Formula  Case  Functional  Remark  Result
Ge(001) surface with a 2×1 surface unit cell and H termination  reaction GeH3(g) + H* → GeH4(g) (abstraction by a radical) at a surface Sn atom next to Ge, in-plane supercell area 2.56 nm²  HSE06-D3(BJ)//r²SCAN+rVV10 with a CCSD(T) cluster correction  not checked against measurements  reaction energy from separated reactants to separated products -0.91 eV; reaction energy from separated reactants to adsorbed products, before desorption -1.11 eV; desorption energy of the gaseous product 0.20 eV
α-cristobalite SiO2(101) slab with 4.9 single Si–OH groups per square nanometer of surface  reaction O-SiH2(NHtBu)* + OH → O-SiH(NHtBu)* + H2O (hydrogen abstraction by a radical; following O-H* + SiH2(NHtBu)2 → O-SiH2(NHtBu)* + tBuNH2; the grafted Si is bonded to one O of the surface), A_cell = 1.63 nm²  r²SCAN+rVV10  not checked against measurements  reaction energy from separated reactants to separated products -1.23 eV; reaction energy from isolated reactants to adsorbed products (before desorption) -1.41 eV; desorption energy of the gas-phase product 0.17 eV
ALD surface step BH3* + F* → BH2* + HF* on Rh(111) with 11.9 nm⁻² of preadsorbed F  slab cell with a surface area of 1.01 nm²  r²SCAN+rVV10//rev-vdW-DF2  not checked against measurements; an adsorbed state may be short-lived; the slab's lower magnetic state isn't used  ΔE_r (each adsorbed species calculated separately) -1.96 eV
Al2SiO5 in the amorphous state  reaction Si-O + HCl → Si-Cl + H-O of one molecule with one Si-O bond, for cleavage of an individual 1.6 Å Si–O bond chosen for a low-lying transition state, target Si bearing 4 O, departing O shared by 1 Si and 1 Al, bridging angle 115°  PBE0-D3(BJ) on r²SCAN+rVV10 geometries  the same calculation in r2SCAN+rVV10 missed its lab check on reaction energies; a learned potential made the glass; other bonds change too; the search is unsure in glasses with a metal; the molecule falls apart with no barrier; the attacked bond doesn't fully break  E(product) − E(empty glass) − E(free molecule) 0.34 eV
reaction Si2H6* + I* → SiH3SiH2* + HI* on Mo/Si-terminated tetragonal MoSi2(110)  -  RPBE//rev-vdW-DF2  not checked against measurements; an adsorbate has partly split  ΔE_r (each adsorbed species calculated separately) 0.95 eV
the reaction SiF2I* → SiF2* + I* on Co/Si-terminated CoSi2(110)  -  RPBE//rev-vdW-DF2  not checked against measurements  ΔE_r (each adsorbed species calculated separately) 0.15 eV
surface reaction CCHCHC(O)CCHCHC_ads → CCHCHCO_ads + CCHCHC_ads over Pt(111)  -  RPBE//rev-vdW-DF2  not checked against measurements  ΔE_r (each adsorbed species calculated separately) -0.71 eV
β-Si3N4(0001) surface with 6.0 NH2 and 6.0 NH groups per nm²  etch step (*N)2(*NH)SiF + HF(g) + HF(g) → (*N)2SiF2···*NH2 + HF(g) (HF adding across the Si-N back bond (to *NH), with a second HF as the proton's relay), 1.50 nm² slab cell  RPBE//r²SCAN+rVV10  not checked against measurements  reaction energy from the separated reactants to the separated products 0.65 eV; reaction energy from the separated reactants to the adsorbed products, before desorption 0.20 eV; product desorption energy 0.45 eV
AlBrCl2* → AlBrCl* + Cl* over the clean Al-terminated D023-ZrAl3(110) surface  -  r²SCAN+rVV10//rev-vdW-DF2  this method puts whole depositions too far uphill  ΔE_r (each adsorbed species calculated separately) -0.01 eV
RuAl(110), terrace coverage 1.0 Cl/nm²  etch step *RuCl + *Cl → RuCl2(g) (the Ru is an adatom, and takes Cl from the terrace), 1.00 nm² slab cell  r²SCAN+rVV10  not checked against measurements; its electronic state is in doubt; r2SCAN+rVV10's magnetism here may be an artefact; the open-shell product is less sure  reaction energy including product desorption 4.82 eV; product desorption energy 4.50 eV
Ge(001) 2×1 surface without co-adsorbates  reaction NH* → N* + H* (decomposition of an adsorbed fragment; the group's H moves to a surface Ge atom that is bonded to its site) bridging neighbouring atoms of two dimers in one row (Ge and Ge), in-plane supercell area 2.56 nm²  r²SCAN+rVV10  not checked against measurements; the surface rearranged as it relaxed  ΔE_rxn 0.98 eV
bare GaAs(110)  etch step (*As)2(*AsH)GaBr → the surface without it + GaBr(g) (GaBr leaving; once the site has reacted with 1 HBr), 1.35 nm² cell  r²SCAN+rVV10  not checked against measurements  ΔE_rxn (to separated products) 2.91 eV; desorption energy of the gas-phase product 1.19 eV
H-terminated Si0.5Ge0.5(100)-(2×1) with one H per dimer atom  etch step (*Ge)2GeH2 → the surface without it + GeH2(g) (GeH2 leaving; once the site has reacted with 1 H2), A_cell = 1.22 nm²  r²SCAN+rVV10  this method missed its lab check on desorption; one random arrangement of the alloy  ΔE_rxn (to separated products) 4.02 eV
CH3CH(CH2)CH3 elimination from surface-bound Al(CH3CH(CH2)CH3)2(CH2CHCH2), giving adsorbed Al(CH3CH(CH2)CH3)(CH2CHCH2) and adsorbed CH3CH(CH2)CH3, on NiAl(100) with Al termination  -  optB88-vdW//rev-vdW-DF2  this method puts whole depositions too far uphill  ΔE_r (each adsorbed species calculated separately) -0.55 eV
bare α-Al2O3(0001)  reaction WCl5 → WCl4* + Cl* (dissociative adsorption), A_cell = 1.37 nm²  r²SCAN+rVV10  not checked against measurements  final-state energy referenced to the separated reactants -3.29 eV; reaction energy from separated reactants to product at the most stable site found -3.76 eV
carbon-depositing step COH* → OH* + C* on aluminum-terminated Ni2Al3(10-11)  -  optB88-vdW//rev-vdW-DF2  not checked against measurements  ΔE_r (each adsorbed species calculated separately) -2.38 eV